DFT results

At the r²SCAN level, the (1 0 0) face of orthorhombic palladium monosilicide [#62] (MnP-type structure, axes b < a < c, 16.7 Å slab, relaxed in the 1×1 cell, a corrugated cut whose sides interlock by 0.03 Å, with Pd outermost on both sides) shows a workfunction of 5.1 eV.
At the HSE06-D3(BJ)//r2SCAN+rVV10 level, the reaction O-H* + O-Hf(NEtMe)3* → (O)2Hf(NEtMe)2* + HNEtMe (later ligand exchange; following O-H* + Hf(NEtMe)4 → O-Hf(NEtMe)3* + HNEtMe; the grafted Hf is bonded to one O and one OH of the surface) on hydroxylated α-cristobalite SiO2(101) with 4.9 single silanols per nm² (cell cross-section 1.63 nm² parallel to the surface) (remark: r2SCAN+rVV10 missed its lab check on barriers) shows an Ea,fwd, largest local-minimum-to-saddle rise of 0.05 eV.